crystal  space group  case  method  remark  unpaired electron count at charge +2  unpaired electron count at charge +1  unpaired electron count at charge 0
K3SeO4F  I4/mcm  S_O center  r2SCAN with HSE06 band edges  further charges may be stable  0.00  1  0.00